## amorphous InZnO_x (In/Zn = 1/3), O atom (bonded to 3 In and 1 Zn; 3.85 Å from the defect) at interstitial H (charge -1; as a hydroxyl; nearest metals Zn at 2.2 Å, Zn at 2.4 Å, Zn at 2.4 Å, Zn at 2.4 Å and Zn at 2.4 Å)
LAK on r2SCAN geometries results
remark: such values missed their lab check; a learned potential made the glass; it may ionize in a larger cell; metals trap two of the electrons, and in HSE06 such forms are almost never as stable as charge +1
oxygen-17 quadrupolar coupling C_Q: 2.08 MHz

## amorphous multicomponent oxide with In, Ga and Zn cations in a mole ratio of 4:1:1, O atom (bonded to 2 In and 2 Zn at 1.93 to 2.20 Å), defect-free, quenched sample 4
HSE06 on r2SCAN geometries results
remark: such values missed their lab check; a learned potential made the glass
oxygen-17 quadrupolar coupling C_Q: 2.25 MHz

## amorphous multicomponent oxide with In, Ga and Zn cations in a mole ratio of 1:3:6, O atom (bonded to 3 Zn; 2.81 Å from the defect) at an O vacancy holding two H (charge 0; as two H on metals; the missing O was bonded to 1 In, 1 Ga and 1 Zn; nearest metals Ga at 2.2 Å, Zn at 2.2 Å, In at 2.3 Å, Zn at 3.3 Å and Zn at 3.5 Å)
LAK on r2SCAN geometries results
remark: such values missed their lab check; a learned potential made the glass
oxygen-17 quadrupolar coupling C_Q: 4.21 MHz

## amorphous InGaO_x (In/Ga = 1/5), O atom (bonded to 2 In and 2 Ga; 2.41 Å from the defect) at an O vacancy (charge 0; the missing O was bonded to 1 In and 3 Ga; nearest metals Ga at 1.3 Å, In at 2.2 Å, Ga at 2.4 Å, Ga at 3.0 Å and In at 3.5 Å)
HSE06 on r2SCAN geometries results
remark: such values missed their lab check; a learned potential made the glass
oxygen-17 quadrupolar coupling C_Q: -2.36 MHz

## amorphous GaZnO_x (Ga/Zn = 5/1), O atom (bonded to 2 Ga and 1 Zn at 1.81 to 2.07 Å), defect-free, quenched sample 2
HSE06 on r2SCAN geometries results
remark: such values missed their lab check; a learned potential made the glass
oxygen-17 quadrupolar coupling C_Q: -4.45 MHz

## amorphous In-Ga-Zn oxide (In:Ga:Zn = 2:1:2), O atom (bonded to 1 In and 3 Zn at 1.91 to 2.11 Å), defect-free, quenched sample 3
r²SCAN results
remark: such values missed their lab check; a learned potential made the glass
oxygen-17 quadrupolar coupling C_Q: -1.27 MHz
η (EFG): 0.82

## low-density amorphous InGaZnO4 (4.75 g/cm³), O atom (bonded to 1 Ga and 2 Zn at 1.83 to 2.04 Å), defect-free, quenched sample 7
r²SCAN results
remark: such values missed their lab check; a learned potential made the glass
oxygen-17 quadrupolar coupling C_Q: 4.53 MHz
η (EFG): 0.63

## amorphous GaZnO_x (Ga/Zn = 1/2), O atom (bonded to 2 Ga and 2 Zn at 1.87 to 2.01 Å), defect-free, quenched sample 2
r2SCAN with semicore states results
remark: such values missed their lab check; a learned potential made the glass
oxygen-17 quadrupolar coupling C_Q: 2.44 MHz

## amorphous multicomponent oxide with In, Ga and Zn cations in a mole ratio of 2:2:1, O atom (bonded to 3 Ga; 3.92 Å from the defect) at interstitial H (charge +1; as a hydroxyl; nearest metals Ga at 2.3 Å, Zn at 2.5 Å, Zn at 2.9 Å, In at 3.0 Å and In at 3.1 Å)
HSE06 on r2SCAN geometries results
remark: such values missed their lab check; a learned potential made the glass
oxygen-17 quadrupolar coupling C_Q: 5.00 MHz

## amorphous multicomponent oxide with In, Ga and Zn cations in a mole ratio of 2:3:1, O atom (bonded to 1 In and 2 Ga; 3.28 Å from the defect) at an O vacancy (charge +2; the missing O was bonded to 2 Ga and 1 Zn; nearest metals Zn at 1.6 Å, Ga at 2.4 Å, Ga at 2.7 Å, Zn at 3.5 Å and Ga at 3.5 Å)
r²SCAN results
remark: such values missed their lab check; a learned potential made the glass
oxygen-17 quadrupolar coupling C_Q: 4.48 MHz
η (EFG): 0.87

## amorphous multicomponent oxide with In, Ga and Zn cations in a mole ratio of 1:2:1, O atom (bonded to 3 In and 1 Ga; 2.60 Å from the defect) at an O vacancy holding two H (charge 0; as two H on metals; the missing O was bonded to 3 In; nearest metals In at 2.1 Å, In at 2.1 Å, In at 2.1 Å, Ga at 3.2 Å and Zn at 3.7 Å)
LAK on r2SCAN geometries results
remark: such values missed their lab check; a learned potential made the glass
oxygen-17 quadrupolar coupling C_Q: -2.14 MHz

## amorphous In2O3, O atom (bonded to 4 In; 3.46 Å from the defect) at interstitial H (charge +1; as a hydroxyl; nearest metals In at 2.5 Å, In at 2.5 Å, In at 2.7 Å, In at 2.8 Å and In at 2.9 Å)
LAK on r2SCAN geometries results
remark: such values missed their lab check; a learned potential made the glass
oxygen-17 quadrupolar coupling C_Q: -3.13 MHz

## amorphous Ga2O3, O atom (bonded to 3 Ga; 2.67 Å from the defect) at an O vacancy holding two H (charge 0; as two H on metals; the missing O was bonded to 3 Ga; nearest metals Ga at 1.6 Å, Ga at 1.8 Å, Ga at 2.7 Å, Ga at 2.8 Å and Ga at 3.4 Å)
HSE06 on r2SCAN geometries results
remark: such values missed their lab check; a learned potential made the glass
oxygen-17 quadrupolar coupling C_Q: 4.86 MHz

## amorphous GaZnO_x (Ga/Zn = 2/1), O atom (bonded to 2 Ga and 1 Zn; to 1 Ga and 2 Zn without the defect; 2.75 Å from the defect) at interstitial H (charge -1; as H on metal; nearest metals Zn at 1.6 Å, Zn at 1.7 Å, Zn at 2.4 Å, Zn at 2.8 Å and Ga at 3.5 Å)
HSE06 on r2SCAN geometries results
remark: such values missed their lab check; a learned potential made the glass; usually not the lowest form at this charge; includes a lasting rearrangement of the glass
oxygen-17 quadrupolar coupling C_Q: 4.91 MHz

## amorphous InGaO_x (In/Ga = 1/1), O atom (neighbours Ga at 1.82 Å (which has 4 O), In at 2.11 Å (6 O), In at 2.14 Å (5 O); 3.94 Å from the defect) at interstitial H (charge -1; as H on metal; nearest metals In at 1.8 Å, Ga at 2.3 Å, Ga at 2.9 Å, In at 3.0 Å and Ga at 3.2 Å)
LAK on r2SCAN geometries results
remark: such values missed their lab check; a learned potential made the glass; usually not the lowest form at this charge
oxygen-17 quadrupolar coupling C_Q: 4.01 MHz
η (EFG): 0.04

## amorphous multicomponent oxide with In, Ga and Zn cations in a mole ratio of 10:1:1, O atom (bonded to 2 In and 2 Zn; 3.38 Å from the defect) at an O vacancy (charge 0; the missing O was bonded to 2 In and 1 Zn; nearest metals In at 1.7 Å, In at 1.9 Å, Zn at 2.1 Å, In at 3.4 Å and In at 3.5 Å)
LAK on r2SCAN geometries results
remark: such values missed their lab check; a learned potential made the glass; it may ionize in a larger cell
oxygen-17 quadrupolar coupling C_Q: 1.29 MHz

## amorphous multicomponent oxide with In, Ga and Zn cations in a mole ratio of 4:2:3, O atom (bonded to 2 In and 2 Zn at 1.93 to 2.24 Å), defect-free, quenched sample 1
LAK on r2SCAN geometries results
remark: such values missed their lab check; a learned potential made the glass
oxygen-17 quadrupolar coupling C_Q: -1.92 MHz

## amorphous In-Ga-Zn oxide (In:Ga:Zn = 2:1:1), O atom (bonded to 3 In at 2.07 to 2.15 Å), defect-free, quenched sample 1
HSE06 on r2SCAN geometries results
remark: such values missed their lab check; a learned potential made the glass; the sign means little, as η is near 1
oxygen-17 quadrupolar coupling C_Q: -5.44 MHz

## amorphous multicomponent oxide with In, Ga and Zn cations in a mole ratio of 2:1:3, O atom (bonded to 1 In, 1 Ga and 1 Zn; 2.65 Å from the defect) at an O vacancy (charge +2; the missing O was bonded to 1 In, 1 Ga and 2 Zn; nearest metals Zn at 2.1 Å, Zn at 2.2 Å, In at 2.4 Å, Ga at 2.5 Å and In at 3.0 Å)
r²SCAN results
remark: such values missed their lab check; a learned potential made the glass
oxygen-17 quadrupolar coupling C_Q: 6.50 MHz
η (EFG): 0.39

## amorphous InZnO_x (In/Zn = 1/1), O atom (bonded to 3 In and 1 Zn; 3.42 Å from the defect) at an O vacancy (charge +2; the missing O was bonded to 4 In; nearest metals In at 2.1 Å, In at 2.3 Å, In at 2.3 Å, In at 2.6 Å and Zn at 3.0 Å)
LAK on r2SCAN geometries results
remark: such values missed their lab check; a learned potential made the glass
oxygen-17 quadrupolar coupling C_Q: -1.92 MHz

## amorphous multicomponent oxide with In, Ga and Zn cations in a mole ratio of 1:1:4, O atom (of a hydroxyl; neighbours Ga at 1.94 Å (which has 4 O), Zn at 2.06 Å (4 O), In at 2.57 Å (6 O); H at 0.970 Å; 0.97 Å from the defect) at interstitial H (charge -1; as a hydroxyl; nearest metals Ga at 2.5 Å, Zn at 2.7 Å, In at 2.8 Å, Ga at 3.4 Å and Zn at 3.6 Å)
HSE06 on r2SCAN geometries results
remark: such values missed their lab check; a learned potential made the glass; metals trap two of the electrons, and in HSE06 such forms are almost never as stable as charge +1; includes a lasting rearrangement of the glass
oxygen-17 quadrupolar coupling C_Q: -6.27 MHz
η (EFG): 0.30

## amorphous In-Ga oxide (In:Ga = 2:1), O atom (bonded to 2 In and 1 Ga; 3.58 Å from the defect) at interstitial H (charge -1; as a hydroxyl; nearest metals Ga at 2.4 Å, In at 2.4 Å, Ga at 2.4 Å, In at 2.7 Å and Ga at 2.7 Å)
r²SCAN results
remark: such values missed their lab check; a learned potential made the glass; the structure isn't a minimum in HSE06; metals trap two of the electrons, and in HSE06 such forms are almost never as stable as charge +1
oxygen-17 quadrupolar coupling C_Q: 4.37 MHz
η (EFG): 0.64

## amorphous In-Ga-Zn oxide (In:Ga:Zn = 1:1:2), O atom (bonded to 2 In, 1 Ga and 1 Zn at 1.86 to 2.26 Å), defect-free, quenched sample 6
r²SCAN results
remark: such values missed their lab check; a learned potential made the glass
oxygen-17 quadrupolar coupling C_Q: -2.42 MHz
η (EFG): 0.22

## amorphous InZnO_x (In/Zn = 1/5), O atom (bonded to 4 Zn; 3.32 Å from the defect) at interstitial H (charge +1; as a hydroxyl; nearest metals Zn at 2.4 Å, In at 2.8 Å, Zn at 2.8 Å, Zn at 2.8 Å and In at 2.9 Å)
r²SCAN results
remark: such values missed their lab check; a learned potential made the glass; includes a lasting rearrangement of the glass
oxygen-17 quadrupolar coupling C_Q: 1.55 MHz
η (EFG): 0.70